DFT results

## gaseous Ta(NH2)5, name: pentaamidotantalum
r2SCAN-D4//ωB97X-D3(BJ) results
remark: not checked against measurements
ionisation energy (vertical): 7.74 eV
adiabatic IE: 7.36 eV
AEA: -0.17 eV
vertical detachment energy of the anion: 0.36 eV

## gaseous PH2(OEt), name: ethoxyphosphine
CCSD(T)//ωB97X-D3(BJ) results
remark: not checked against measurements
ionisation energy (vertical): 9.92 eV
adiabatic IE: 8.78 eV

## gaseous TiCl3(StBu), name: (tert-butanethiolato)trichlorotitanium
r2SCAN-D4//ωB97X-D3(BJ) results
remark: not checked against measurements
ionisation energy (vertical): 9.17 eV
vertical electron affinity (VEA): 1.86 eV
AEA: 2.28 eV
vertical detachment energy of the anion: 2.52 eV

## gaseous P(SiH3), name: (silyl)phosphorus
CCSD(T)//ωB97X-D3(BJ) results
remark: not checked against measurements
ionisation energy (vertical): 9.66 eV
adiabatic ionization energy (rearranged cation): 8.09 eV
vertical electron affinity (VEA): 1.45 eV
AEA: 1.62 eV
vertical detachment energy of the anion: 1.76 eV

## gaseous Sn(CH2Ph)Cl3, name: (benzyl)trichlorotin
B2GP-PLYP-D3(BJ)//ωB97X-D3(BJ) results
remark: not checked against measurements
ionisation energy (vertical): 9.00 eV
adiabatic IE: 8.66 eV
vertical electron affinity (VEA): 0.56 eV
AEA: 1.90 eV
vertical detachment energy of the anion: 3.36 eV

## gaseous ZrF4(C2H4), name: (ethylene)tetrafluorozirconium
ωB97M-V//ωB97X-D3(BJ) results
remark: not checked against measurements
ionisation energy (vertical): 11.62 eV
adiabatic ionisation energy (cation relaxes to weakly associated fragments): 10.12 eV
AEA: 1.15 eV
vertical detachment energy of the anion: 2.61 eV

## gaseous GaMe(OtBu), name: (tert-butoxo)(methyl)gallium
B2GP-PLYP-D3(BJ)//ωB97X-D3(BJ) results
remark: not checked against measurements
ionisation energy (vertical): 7.23 eV
adiabatic IE: 6.22 eV
vertical electron affinity (VEA): 0.94 eV
AEA: 1.37 eV
vertical detachment energy of the anion: 1.64 eV

## gaseous GaH2(OtBu), name: (tert-butoxo)dihydridogallium
r2SCAN-D4//ωB97X-D3(BJ) results
remark: not checked against measurements; an electronic state is unsure
ionisation energy (vertical): 9.39 eV

## gaseous POCl3, name: phosphoryl chloride
ωB97M-V//ωB97X-D3(BJ) results
remark: not checked against measurements
ionisation energy (vertical): 11.75 eV
adiabatic IE: 11.00 eV
AEA: 1.63 eV
vertical detachment energy of the anion: 3.53 eV

## gaseous S2F2, name: disulfur difluoride
r2SCAN-D4//ωB97X-D3(BJ) results
remark: this method's mean absolute error is over its lab check's limit
ionisation energy (vertical): 10.70 eV
AEA: 1.53 eV

## gaseous InMe(NMe3), name: methyl(trimethylamine)indium
r2SCAN-D4//ωB97X-D3(BJ) results
remark: not checked against measurements
ionisation energy (vertical): 6.53 eV
adiabatic IE: 6.25 eV

## gaseous InCl3(AsH3), name: (arsine)trichloroindium
B2GP-PLYP-D3(BJ)//ωB97X-D3(BJ) results
remark: not checked against measurements
ionisation energy (vertical): 10.74 eV
vertical electron affinity (VEA): 0.53 eV
EA_ad (anion is a loosely bound fragment complex): 1.90 eV
anion VDE (anion is a weakly bound complex of fragments): 3.48 eV

## gaseous Co(CO)(NO), name: carbonyl(nitrosyl)cobalt
ωB97M-V//ωB97X-D3(BJ) results
remark: spin-contaminated; not a one-electron transition, so may not be a spectrum's first strong band
ionisation energy (vertical): 7.53 eV

## gaseous SiF2(NH2), name: amidodifluorosilicon
r2SCAN-D4//ωB97X-D3(BJ) results
remark: not checked against measurements
ionisation energy (vertical): 8.93 eV
adiabatic IE: 7.68 eV
vertical electron affinity (VEA): 0.70 eV
AEA: 1.46 eV
vertical detachment energy of the anion: 2.30 eV

## gaseous Ga(SH), name: (sulfanyl)gallium
B2GP-PLYP-D3(BJ)//ωB97X-D3(BJ) results
remark: not checked against measurements
ionisation energy (vertical): 8.84 eV
adiabatic IE: 8.84 eV
vertical electron affinity (VEA): 0.15 eV
AEA: 0.25 eV
vertical detachment energy of the anion: 0.29 eV

## gaseous CHCl2I, name: dichloroiodomethane
B2GP-PLYP-D3(BJ)//ωB97X-D3(BJ) results
ionisation energy (vertical): 9.79 eV
adiabatic IE: 9.72 eV

## gaseous BMe2(OCH2CF3), name: dimethyl(2,2,2-trifluoroethoxy)borane
r2SCAN-D4//ωB97X-D3(BJ) results
remark: not checked against measurements
ionisation energy (vertical): 10.35 eV
adiabatic IE: 9.58 eV

## gaseous AlH(NMe2), name: (dimethylamido)hydridoaluminium
ωB97M-V//ωB97X-D3(BJ) results
remark: not checked against measurements
ionisation energy (vertical): 7.41 eV
adiabatic IE: 6.52 eV
vertical electron affinity (VEA): 0.74 eV
AEA: 1.14 eV
vertical detachment energy of the anion: 1.39 eV

## gaseous Ga(O2CH), name: (formato)gallium
ωB97M-V//ωB97X-D3(BJ) results
remark: not checked against measurements
ionisation energy (vertical): 9.58 eV
adiabatic IE: 9.36 eV
adiabatic electron affinity (anion optimises to a rearranged structure): 0.05 eV
vertical detachment energy of the isomerized anion: 0.63 eV

## gaseous Te(NCO)2, name: bis(isocyanato)tellurium
CCSD(T)//ωB97X-D3(BJ) results
remark: not checked against measurements
ionisation energy (vertical): 8.84 eV
adiabatic IE: 8.57 eV
vertical electron affinity (VEA): 0.70 eV
AEA: 2.64 eV
vertical detachment energy of the anion: 4.11 eV

## gaseous OsH2, name: osmium dihydride
r2SCAN-D4//ωB97X-D3(BJ) results
remark: not checked against measurements
ionisation energy (vertical): 8.43 eV
adiabatic IE: 8.48 eV
vertical electron affinity (VEA): 0.80 eV
AEA: 1.21 eV
vertical detachment energy of the anion: 2.18 eV

## gaseous Se(tBu)Cl, name: (tert-butyl)chloroselenium
CCSD(T)//ωB97X-D3(BJ) results
remark: not checked against measurements
ionisation energy (vertical): 8.57 eV
adiabatic IE: 8.47 eV
AEA: 1.42 eV
vertical detachment energy of the anion: 2.78 eV

## gaseous Mn(CO)5, name: pentacarbonylmanganese
B2GP-PLYP-D3(BJ)//ωB97X-D3(BJ) results
remark: not checked against measurements
ionisation energy (vertical): 8.58 eV

## gaseous GeMe3(NEt2), name: (diethylamino)trimethylgermane
r2SCAN-D4//ωB97X-D3(BJ) results
remark: not checked against measurements
ionisation energy (vertical): 7.20 eV
adiabatic IE: 6.80 eV

## gaseous HfCl3(NC4H8), name: trichloro(pyrrolidino)hafnium
ωB97M-V//ωB97X-D3(BJ) results
remark: not checked against measurements
ionisation energy (vertical): 8.98 eV
adiabatic IE: 8.23 eV
AEA: 0.59 eV
vertical detachment energy of the anion: 1.65 eV

## gaseous MoCl5(OMe2), name: pentachloro(dimethyl ether)molybdenum
r2SCAN-D4//ωB97X-D3(BJ) results
remark: not checked against measurements
ionisation energy (vertical): 8.32 eV
adiabatic IE: 8.29 eV
vertical electron affinity (VEA): 3.23 eV
AEA: 3.59 eV
vertical detachment energy of the anion: 3.64 eV

## gaseous SeH(NCO), name: hydrido(isocyanato)selenium
r2SCAN-D4//ωB97X-D3(BJ) results
remark: not checked against measurements
ionisation energy (vertical): 9.10 eV
adiabatic IE: 8.99 eV
AEA: 1.68 eV
vertical detachment energy of the anion: 3.20 eV

## gaseous SiPh(OMe), name: methoxo(phenyl)silicon
PBE0-D3(BJ)//ωB97X-D3(BJ) results
remark: not checked against measurements
ionisation energy (vertical): 8.00 eV
adiabatic IE: 7.52 eV
vertical electron affinity (VEA): 0.52 eV
AEA: 0.69 eV
vertical detachment energy of the anion: 0.79 eV

## gaseous Ru(CO), name: carbonylruthenium
ωB97M-V//ωB97X-D3(BJ) results
remark: not checked against measurements
ionisation energy (vertical): 7.68 eV
adiabatic IE: 7.40 eV
vertical detachment energy of the anion: 1.02 eV

## gaseous CuCp(N2), name: (cyclopentadienyl)(dinitrogen)copper
r2SCAN-D4//ωB97X-D3(BJ) results
remark: not checked against measurements
ionisation energy (vertical): 7.76 eV

## gaseous Fe(C4H6)(CO)2, name: (butadiene)dicarbonyliron
B2GP-PLYP-D3(BJ)//ωB97X-D3(BJ) results
remark: not checked against measurements; a ground state's spin is unsure; spin-contaminated
ionisation energy (vertical): 7.73 eV
adiabatic IE: 6.39 eV
vertical electron affinity (VEA): 0.74 eV
AEA: 1.94 eV

## gaseous ZnEtF, name: ethylfluorozinc
ωB97M-V//ωB97X-D3(BJ) results
ionisation energy (vertical): 10.52 eV